When Sr2RhIr2 (Immm) is calculated with r2SCAN, the C11 is 195 GPa, the C12 is 105 GPa, the C13 is 36.8 GPa, the C22 is 268 GPa, the C23 is 45.0 GPa and the C33 is 131 GPa.
We ran r2SCAN on SrAu6Al (R-3m) and found that its 5d orbital population per Au atom (occupied states) is 9.8, its DOS-weighted average of E − EF over occupied Au 5d states is -4.41 eV, its 3p orbital population per Al atom (occupied states) is 2.4 and its DOS-weighted average of E − EF over occupied Al 3p states is -3.94 eV.
When Ca2Ir4GeSi3 (P-4m2) is calculated with r2SCAN, the ρλ along the worst axis is 54.1 ×10⁻¹⁶ Ω m².
We ran r2SCAN on WNi2Rh2 (C2/m) and found that its atomic volume is 13 Å³/atom.
We ran r2SCAN on Ti6CuSb2 (P-62m) and found that its Ti 3d partial density of states at the Fermi level per eV per Ti atom is 1.02, its Cu 3d partial density of states at the Fermi level per eV per Cu atom is 0.20, its Sb 5s partial density of states at the Fermi level per eV per Sb atom is 0.005 and its Sb 5p partial density of states at the Fermi level per eV per Sb atom is 0.043.
When Nd3Zn11 (Immm) is calculated with r2SCAN, the Nd 5d partial density of states at the Fermi level per eV per Nd atom is 1.10 and the Zn 3d partial density of states at the Fermi level per eV per Zn atom is 0.009.
When Pd2Pt3In2 (C2/m) is calculated with r2SCAN, the imaginary part of the interband dielectric function at 3 eV is 9.9 and the imaginary part of the interband dielectric function at 5 eV is 6.4.
When B2 CoBe is calculated with r2SCAN, the relative change in magnetic moment per unit volumetric strain, (dM/M)/(dV/V) is 3.47 and the B is 208 GPa.